First-principles data

V6PdSi [No. 200] by r²SCAN => interband ε2 (3 eV) 18, interband ε2 (5 eV) 9.7
Sc3RhSi3 [C2/m] by r²SCAN => interband ε2 (0.5 eV) 61, interband ε2 (0.75 eV) 41, interband ε2 (1 eV) 29, interband ε2 (1.25 eV) 19, interband ε2 (1.5 eV) 15, interband ε2 (2 eV) 14
Na2PdSiP2 [No. 72] by r²SCAN => mean Bader basin volume (Na) 9.6 Å³, mean Bader basin volume (Pd) 19.5 Å³, mean Bader basin volume (Si) 9.3 Å³, mean Bader basin volume (P) 30.2 Å³
Y2Ni3AgGe4 [No. 115] by r²SCAN => field gradient Vzz (Y) 2.35 ×10²¹ V/m², field gradient's asymmetry (Y) 0.30, field gradient Vzz (Ag) -0.01 ×10²¹ V/m²
Y(CO3)F [P-62m] by r²SCAN => gap slope with pressure 20.7 meV/GPa, calculated gap slope with log volume -2.71 eV, calculated least direct gap slope with log volume -2.07 eV, hydrostatic bulk modulus 131 GPa
ScIr4Ga3 [No. 123] by r²SCAN => volume 14.4 Å³/atom
C5H4CuO4 [No. 92] by r²SCAN+rVV10 => hole mass (in the ab plane) 14 m_e, hole mass (along c) 14 m_e
Cs2HBr [No. 160] by r²SCAN+rVV10 => formation energy -1.13 eV/atom
K2CuNiF6 [No. 123] by r²SCAN+U => volume 12.9 Å³/atom
Ti8AgZn3 [No. 123] by r²SCAN => interband ε2 (3 eV) 11, interband ε2 (5 eV) 5.0
CaRh4In6 [No. 121] by r²SCAN => states at the Fermi level per eV per atom of its element (Ca 3d) 0.33, states at the Fermi level per eV per atom of its element (Rh 4d) 0.51, states at the Fermi level per eV per atom of its element (In 5s) 0.057, states at the Fermi level per eV per atom of its element (In 5p) 0.52
Ti4Ga2AlGe5 [No. 119] by r²SCAN => permittivity at 633 nm (ε1) 9.9, permittivity at 633 nm (ε2) 24
CuCoCrO4 [P4122] by r²SCAN+U => electrons per atom (filled shells, O 2p) 5.0, band centre from the valence band top (filled shells, O 2p) -4.03 eV
EuAuIn4 [Cmcm] by r²SCAN => unscreened plasma energy of free electrons 4.04 eV, least unscreened plasma energy over polarisations 3.61 eV, lowest plasmon 11.49 eV, plasmonic quality −ε1/ε2 at 633 nm 0.55, sunlight absorbed by an opaque piece 30 %, daylight through a 10 nm film 18 %
TaMn2Pd8 [C2/m] by r²SCAN => sizes of spin moments (with spin-orbit coupling, Mn) 4.13 μB
KLiHfO3 [No. 63] by r²SCAN => cohesive energy with spin-orbit coupling 5.67 eV/atom